r2SCAN+rVV10 predicts that the 121Sb Mössbauer spectrum of La6Sb2TeS3 in C2/m has a Sb Mössbauer shift δ (w.r.t. InSb) of 1.16 mm/s, a nuclear quadrupole coupling constant of antimony of 0.37 mm/s, an electric field gradient (EFG) V$_{zz}$ at antimony nuclei of -0.85 ×10²¹ V/m² and an asymmetry parameter of the electric field gradient at Sb of 0.21. r2SCAN predicts that Y4FePd in C2/c has a total magnetic moment per atom of 0.00 μB per atom. r2SCAN gives Sc$_2$ZrPd$_4$Ge$_4$ in #71 an E$_{form}$ of -0.84 eV per atom. r2SCAN gives ScAu$_2$Zn$_2$Ga$_2$ in #166 a 400–700 nm absorption cross section per volume of a sphere in water in the small-particle limit of 16 μm²/μm³ and a 700–1350 nm absorption cross section per volume of a sphere in water in the small-particle limit of 5.9 μm²/μm³. r2SCAN gives SrPbSiO$_4$ in #19 a 6s-projected electron count per Pb site in the occupied bands of 1.8, a barycentre of the filled part of the Pb 6s band referenced to the valence band edge E$_v$ of -5.39 eV, a 6p-projected electron count per Pb site in the occupied bands of 1.0, a barycentre of the filled part of the Pb 6p band referenced to the valence band edge E$_v$ of -2.66 eV, a 3p-projected electron count per Si site in the occupied bands of 0.9 and a barycentre of the filled part of the Si 3p band referenced to the valence band edge E$_v$ of -3.76 eV. r2SCAN gives W$_3$Mo$_5$ in #65 an E$_{form}$ of 0.00 eV per atom. r2SCAN predicts that La$_3$Rh$_2$Zn in #123 has an average net Bader charge per La atom of 1.29 e, an average net Bader charge per Rh atom of -1.47 e and an average net Bader charge per Zn atom of -0.93 e. r2SCAN gives CuSnIrS$_4$ in #74 an effective electron mass in the a direction of 0.45 m_e, an electron effective mass along [001] of 0.46 m_e and an electron effective mass along the b axis of 0.60 m_e. r2SCAN predicts that CaHf$_2$Pd$_3$ in #123 has a bandwidth of hyperbolic dispersion of 0.00 eV and an average interband ε₂ between 800 and 2500 nm of 27. r2SCAN gives Co$_3$Pd$_3$Pt$_2$ in #65 an average net Bader charge per Co atom of 0.56 e, an average net Bader charge per Pd atom of -0.17 e and an average net Bader charge per Pt atom of -0.58 e. r2SCAN gives Nb$_3$Ga$_2$C in #213 a plasma energy of 2.02 eV, an RMS Fermi velocity of 3.04 ×10⁵ m/s and a product of resistivity and mean free path of 38.6 ×10⁻¹⁶ Ω m². r2SCAN shifted to the HSE06 gap gives rutile magnesium difluoride in #136 a static index of refraction (electronic only) of 1.37, an electronic dielectric constant of 1.89, an optical constant n at 589 nm of 1.38, a zero-frequency electronic birefringence Δn(0) of 0.013, a birefringence at 589 nm of 0.013 and a V-number of 130. When it is measured, the refractive index is 1.378 (293 K), the electronic permittivity is 1.91 (rutile) and the size of the birefringence is 0.012 (single crystal, green light, optically positive). r2SCAN gives PtCu$_6$Zn in #123 a computed band gap including spin-orbit coupling of 0.00 eV. r2SCAN gives Sr$_8$AgZn$_2$ in #8 a volume magnetization μ$_{0M}$ of 0.007 T and a degree of spin polarisation at the Fermi energy of 20 %. r2SCAN predicts that SrMgNiH$_4$ in #198 has a C$_{11}$ of 90.6 GPa, a C$_{12}$ of 32.9 GPa and a C$_{44}$ of 35.7 GPa. r2SCAN shifted to the HSE06 gap gives La$_4$Cu$_3$MoO$_{12}$ in #11 an energy at which direct absorption first reaches 1 per micrometre of 3.14 eV, a computed absorption onset energy minus bandgap of 0.14 eV, an energy at which direct absorption first reaches 10 per micrometre of 3.31 eV, a direct contribution to the absorption coefficient at 589 nm of 0.00 per μm and an ideal PCE at 0.5 μm absorber thickness (direct transitions only) of 3.4 %.